Computed values

Formula, Space group, System, lab value, Functional, Remark, Result
MoO₃, No. 52, -, "MoO3 (Pnma): optical gap 3.1 eV (commercial sample, approximate, optical absorption edge)", hybrid DFT (HSE06), -, calculated width of the largest electronic gap close to E_F 2.770 eV; calculated occupied-unoccupied gap 2.770 eV
NaLiH2S2, C2, "neutral Na-on-Li antisite, 24-atom cell", -, PBEsol+D3, -, calculated width of the largest electronic gap close to E_F 3.184 eV; calculated occupied-unoccupied gap 3.184 eV
Ge₂ZrF₈, No. 12, "O on the F site (OF) (site 3 of 3), 1 in 32", -, LC-ωPBE, doubtful, calculated width of the largest electronic gap close to E_F 8.127 eV
CrV₂MoO₆, No. 146, -, -, hybrid DFT (HSE06), not the ground state; doubtful, calculated width of the largest electronic gap close to E_F 1.705 eV; calculated occupied-unoccupied gap 1.705 eV; largest on-site spin moment 2.792 μB